Simulation summary

Task: estimate the LAK with a full core hole on r2SCAN geometries result for an O atom (neighbours Ga at 1.81 Å (which has 4 O), Ga at 1.85 Å (4 O), Zn at 1.93 Å (4 O)) in amorphous Ga-Zn oxide (Ga:Zn = 2:1) (defect-free, quenched sample 1, 1 eV broadening, energy scale calibrated to ZnO's measured peak) (remark: not checked against measurements; a learned potential made the glass).
Answer: absolute height of the 1st of 3 peaks in the oxygen K-edge absorption spectrum 1.28 Mb, cross section at the 2nd of 3 maxima in the O K-edge NEXAFS 0.40 Mb and photoabsorption cross-section σ at the 3rd of 3 O K-edge peaks 0.45 Mb

Task: estimate the DFT-r2SCAN result for vacancy-assisted Ta migration in hexagonal V2AlC (P6_3/mmc, #194) (on Al's site, paired with a vacancy of Al) (remark: this method missed its lab check; diffusion in real samples may be far faster).
Answer: equilibrium-vacancy diffusion activation energy with μ_Al set to bulk Al 4.33 eV

Task: estimate the r2SCAN+rVV10 result for the ligand transfer F* + TiCl4 → Cl* + TiFCl3, which hands Cl to a top Sc atom (originally bonded to 5 F; already with 1 Cl in place of as many F) on fivefold site of ScF3(100) (1.62 nm² cell) (remark: not checked against measurements; other bonds change too).
Answer: reaction energy from the separated reactants to the separated products 0.01 eV

Task: estimate the LAK on r2SCAN geometries result for a Ga atom (bonded to 4 O; 3.79 Å from the defect) at interstitial H (charge -1; as H on metal; nearest metals Ga at 1.5 Å, Ga at 2.4 Å, Ga at 2.6 Å, Ga at 3.0 Å and Ga at 3.1 Å) in amorphous Ga-Zn oxide (Ga:Zn = 5:1) (remark: such values missed their lab check; a learned potential made the glass; usually not the lowest form at this charge).
Answer: ⁷¹Ga quadrupole coupling constant (C_Q) 26.0 MHz

Task: estimate the HSE06-D3(BJ)//r2SCAN+rVV10 result for the etch step HCl(g) → Cl (on 1 In) + H (on 1 P) (HCl splitting its H-Cl bond, starting over In and P) on clean InP(110) (1.47 nm² cell) (remark: not checked against measurements).
Answer: energy change on adsorption of the intact reactant (negative if bound) -0.38 eV, E(product) − E(separated reactants) -1.38 eV and lowest-energy-product ΔE for the same dissociation, from separated reactants, bonding may differ from the equation -1.55 eV

Task: estimate the RPBE//r2SCAN+rVV10 result for the reaction Hf(NMe2)4 → Hf(NMe2)3* + NMe2* (dissociative adsorption) on Ta(110) clean surface (1.23 nm² cell) (remark: r2SCAN+rVV10 missed its lab check on barriers).
Answer: activation barrier relative to the adsorbed state 0.65 eV, ΔE_TS with reactants at infinite separation as reference 0.56 eV and ΔE‡_rev 0.04 eV

Q: What does optB88-vdW//rev-vdW-DF2 give for the reaction PtF6(g) + 1/2 B2H6(g) → Pt(s) + BF3(g) + 3 HF(g) (remark: this method missed its lab check, putting depositions too far uphill)?
A: The electronic energy change of the reaction, ΔE is -11.53 eV, the reaction free energy at 200 °C with each gas at 1 bar is -13.09 eV, the reaction free energy at 300 °C with each gas at 1 bar is -13.42 eV and the reaction free energy at 400 °C with each gas at 1 bar is -13.76 eV.

Task: estimate the PBEsol on r2SCAN+rVV10 geometries result for a perovskite superlattice with SrTiO3 and CaTiO3 layered parallel to the (110) plane (1 and 3 cation planes in turn, stress-free, space group Pcc2, pseudocubic axes a ≤ b) (remark: not checked against measurements).
Answer: mean Ti Born charge Z* parallel to a 6.76 e, site-averaged b-axis Born effective charge of titanium 6.76 e, Born effective charge along c averaged over all Ti ions 6.05 e, mean O Born charge Z* parallel to a -3.08 e, site-averaged b-axis Born effective charge of oxygen -3.08 e and Born effective charge along c averaged over all O ions -2.87 e

Q: What does LAK on r2SCAN geometries give for cubic ZnS (F-43m) containing 1.6×10²¹ cm⁻³ substitutional I on S sites (6.25% site fraction) (periodic array of neutral dopants, at the undoped r2SCAN lattice, no spin-orbit coupling) (remark: not checked against measurements)?
A: The calculated host bandgap before doping is 3.190 eV.

Task: estimate the r2SCAN+rVV10 result for the reaction Si-Si + NH3 → Si-NH2 + H-Si of one molecule with one Si-Si bond in Si-rich a-SiN:H with 13 at.% H (Si52N56H16 model) (at one 2.37 Å bond picked as typical, with the attacked Si bonded to 2 N and 2 Si, and the leaving Si to 1 H, 2 N and 1 Si at angles of 100°, 114° and 119° to the bond) (remark: barely checked against measurements; the glass is a bond-switching model; other bonds change too; probably about 0.2 eV too low, to judge by coupled cluster on molecules; the highest of 2 saddles; a higher saddle may lie on the way).
Answer: ΔE‡ (relative to the separated gas molecule and glass) 2.80 eV and activation energy relative to the molecule's lowest-energy state next to the bond 3.40 eV

Q: What does r2SCAN+rVV10 give for the band of the antisymmetric C-H stretch of CH3 bonded to C (the lower in wavenumber of 2 such; 2 modes per cell) at the reacting site after the step Ru(dmbd)(CO)3 → Ru(dmbd)(CO)2* + CO* (dmbd = 2,3-dimethylbutadiene) on bare W(110) (1.1 nm² cell) (remark: such values missed their lab check in r2SCAN+rVV10; the product may have lower forms)?
A: The intensity-weighted band center in the harmonic approximation is 3048 1/cm, the anharmonic frequency (Morse estimate) is 2920 1/cm and the harmonic band position after H → D exchange is 2252 1/cm.

Q: What does ωB97M-V//r2SCAN+rVV10 give for hexafluoroacetylacetone (enol) adsorbed on aminated monoclinic HfO2(001), with 3.8 bridging NH2 and 3.8 bridging OH per nm² (coverage 0.95 per nm², reacted: split into C5HO2F6 (on Hf) and H (on O), 1 O-H bond opened) (remark: not checked against measurements; the surface is metastable, as it has a lower form; other products may be lower)?
A: The reactive adsorption energy from the gas (negative if exothermic) is -1.55 eV.

Q: What does DFT-r2SCAN give for the O-site N dopant in amorphous InGaZnO (In/Ga/Zn = 3/1/1) (at an O site originally bonded to Zn at 1.92 Å, In at 2.06 Å, In at 2.08 Å, Fermi level at the conduction band minimum, against ½N2 and ½O2) (remark: a learned potential made the glass; not checked against measurements, and a related check on crystals missed; one site in one model; includes a lasting rearrangement of the glass)?
A: The charged-state formation energy (q = +1) is 4.73 eV.

Q: What does r2SCAN+rVV10 give for Hf0.5Zr0.5O2 + 12.5 at.% La (cation basis), orthorhombic Pbca, antipolar, with 3.12% of O sites empty to balance the dopant charge (clamped to the polar phase's (111) plane at 0% biaxial strain, in its own lowest orientation, one quasi-random Hf14Zr14La4O62 cell)?
A: The ECN of La is 7.0, the average bond distance of La to its bonded neighbors is 2.425 Å, the ECN of Hf is 6.6, the average bond distance of Hf to its bonded neighbors is 2.131 Å, the ECN of Zr is 6.5 and the average bond distance of Zr to its bonded neighbors is 2.142 Å.

Task: estimate the PBEsol ΔSCF on r2SCAN+rVV10 geometries result for an F atom (bonded to C) of intact adsorbed CH2F2 on pristine (0001) facet of α-phase Al2O3 (coverage 0.73 per nm²) (remark: its lab check passed, but had no case like this).
Answer: F 1s core-level binding energy (CLBE, from the surface's pre-adsorption vacuum level, aligned to one measured peak) 693.89 eV

Task: estimate the DFT-r2SCAN result for an O atom (bonded to 3 Zn; 3.28 Å from the defect) at interstitial H (charge +1; as a hydroxyl; nearest metals Zn at 2.4 Å, Zn at 2.5 Å, Zn at 2.5 Å, Ga at 3.0 Å and Zn at 3.0 Å) in Ga-Zn-O in the amorphous phase (Ga:Zn at. ratio 1:1) (remark: such values missed their lab check; a learned potential made the glass).
Answer: C_Q(¹⁷O) 5.54 MHz and electric field gradient asymmetry parameter 0.54

Q: What does LDA on r2SCAN+rVV10 geometries give for a freestanding (101)-oriented tetragonal Hf0.5Zr0.5O2 (P42/nmc) thin film with a thickness of 6 cation layers (indexed on a 3.6 × 3.6 × 5.2 Å cell, Hf and Zr in alternate planes, bare, doped with 2 Dy for Hf and 1 O vacancy per 45 Å² cell, dopants in the second cation layer) (remark: the same calculation in r2SCAN+rVV10 missed its lab check; the doped film is only metastable with the dopants in the middle; includes a rearrangement of a face with the dopants in the middle)?
A: The Dy dopant segregation energy referenced to the mid-film position, negative for favorable segregation is -0.503 eV per Dy.

Q: What does HSE06 on r2SCAN+rVV10 geometries give for a (111) superlattice of perovskite CaTiO3 and CaHfO3 (1 and 1 cation planes in turn, stress-free, space group P21/c) (remark: not checked against measurements)?
A: The calculated energy band gap is 4.68 eV.

Task: estimate the DFT-r2SCAN result for F on O's site next to Hf on Si's site in α-quartz SiO2 (P3221) (net spin 0 μB at charge +1 and 1 μB at charge 0, in a metastable form at charge +1) (remark: it has rearranged away from the named sites; one charge is never the lowest (negative U); one vibration describes it poorly; from an extrapolated curve; such values missed their lab check).
Answer: Huang–Rhys factor on the q = 0 potential energy surface, starting from the q = +1 structure 110

Task: estimate the DFT-r2SCAN result for cubic ZrN (Fm-3m, #225) (in tension along [221], other stresses relaxed).
Answer: lateral strain in the [1-10] direction at 30% elongation -4.5 %, lateral strain in the [1-10] direction at 32.5% elongation -4.4 %, lateral strain in the [1-10] direction at 35% elongation -4.2 % and lateral strain in the [1-10] direction at 37.5% elongation -4.1 %

Q: What does PBEsol ΔSCF on r2SCAN+rVV10 geometries give for an F atom (in F6Mo; bonded to Mo, and to Zn of the surface; one of 3 alike) of reacted MoF6 (turned into F6MoO (with O from the slab, on Zn)) on hydroxylated wurtzite ZnO(10-10) with 3.0 terminal OH, 3.0 bridging OH and 3.0 H2O per nm² (coverage 0.75 per nm²) (remark: not checked against measurements; other products may be lower)?
A: The F 1s binding energy shift relative to F bonded to Mo in gas-phase MoF6 is -4.21 eV.

Task: estimate the ωB97M-V//ωB97X-D3(BJ) result for the gas-phase dissociation GeH3(hmds)⁺ → GeH3 + hmds⁺ (rearranged) (hmds: bis(trimethylsilyl)amido) (remark: not checked against measurements).
Answer: E_diss at 0 K 1.28 eV

Q: What does HSE06 on r2SCAN geometries give for an O atom (bonded to 4 Zn; 2.90 Å from the defect) at an O vacancy holding one H (charge -1; as H on metal; the missing O was bonded to 1 Ga and 3 Zn; nearest metals Ga at 1.7 Å, Zn at 1.8 Å, Zn at 2.3 Å, Zn at 2.6 Å and Zn at 3.1 Å) in Ga-Zn-O in the amorphous phase (Ga:Zn at. ratio 1:5) (remark: such values missed their lab check; a learned potential made the glass; it may ionize in a larger cell; metals trap two of the electrons, and in HSE06 such forms are almost never as stable as charge +1)?
A: The C_Q(¹⁷O) is -1.88 MHz.

Task: estimate the PBE0-D3(BJ)//ωB97X-D3(BJ) result for the reactant complex (RC) of the protolysis Al(NH2)F2(g) + NH3(g) → Al(NH2)2F(g) + HF(g) (singlet) (remark: not checked against measurements).
Answer: relative enthalpy at 298 K (vs. separated reactants) -133.1 kJ mol⁻¹